Simulation summary

r2SCAN+rVV10 shifted to the HSE06 gap run on C5H8O3S (P-1) finished: 589 nm refractive index along an indicatrix axis inclined at 18° to a = 1.59, real part of the refractive index at 589 nm with the electric field 38° off the b axis = 1.63, real part of the refractive index at 589 nm with the electric field 55° off the b axis = 1.70
r2SCAN+rVV10 shifted to the HSE06 gap run on K8As2Se (Immm) finished: index of refraction for a-polarized light (589 nm) = 2.54, real part of the refractive index for E ∥ b at 589 nm = 2.48, n_c(589 nm) = 2.81
r2SCAN+rVV10 shifted to the HSE06 gap run on RbIn3S5 (P2/m) finished: 589 nm refractive index along an indicatrix axis inclined at 21° to a = 2.52, real part of the refractive index for E ∥ b at 589 nm = 2.55, 589 nm refractive index for polarization 44° off the c-axis = 2.60
r2SCAN+rVV10 shifted to the HSE06 gap run on LiAlTeSe (Cc) finished: 589 nm refractive index for polarization 22° off the c-axis = 2.41, real part of the refractive index for E ∥ b at 589 nm = 2.43, 589 nm refractive index along an indicatrix axis inclined at 58° to a = 2.46
r2SCAN+U shifted to the HSE06 gap run on MnSeO3 (P21/c) finished: real part of the refractive index for E ∥ b at 589 nm = 1.83, 589 nm refractive index along an indicatrix axis inclined at 42° to a = 1.87, 589 nm refractive index for polarization 33° off the c-axis = 1.90
r2SCAN shifted to the HSE06 gap run on VBeRbO4 (Pna21) finished: index of refraction for a-polarized light (589 nm) = 1.86, real part of the refractive index for E ∥ b at 589 nm = 1.85, n_c(589 nm) = 1.85
r2SCAN shifted to the HSE06 gap run on PbBa3Cl4F4 (P4mm) finished: n(E ⊥ c) at 589 nm = 1.82, n_c(589 nm) = 1.80
r2SCAN+rVV10 shifted to the HSE06 gap run on NdYI6 (C2) finished: index of refraction at 589 nm for light polarized perpendicular to the ab-plane = 2.15, index of refraction for a-polarized light (589 nm) = 2.19, real part of the refractive index for E ∥ b at 589 nm = 2.19
r2SCAN+U shifted to the HSE06 gap run on MnVO4·H2O (C2/c) finished: 589 nm refractive index for polarization 55° off the c-axis = 1.92, real part of the refractive index for E ∥ b at 589 nm = 2.07, 589 nm refractive index along an indicatrix axis inclined at 33° to a = 2.14
r2SCAN+rVV10 shifted to the HSE06 gap run on PbLiKO2 (C2/m) finished: refractive index at 589 nm for light polarized almost perpendicular to the bc plane = 2.01, 589 nm refractive index for polarization 9° off the c-axis = 2.07, real part of the refractive index for E ∥ b at 589 nm = 2.17
r2SCAN shifted to the HSE06 gap run on La3Si2O7Cl3 (P21) finished: real part of the refractive index for E ∥ b at 589 nm = 1.83, 589 nm refractive index for polarization 3° off the c-axis = 1.84, refractive index at 589 nm for light polarized almost perpendicular to the bc plane = 1.85
r2SCAN+rVV10 shifted to the HSE06 gap run on Zr2Ba3S7 (I4/mmm) finished: n(E ⊥ c) at 589 nm = 3.09, n_c(589 nm) = 3.02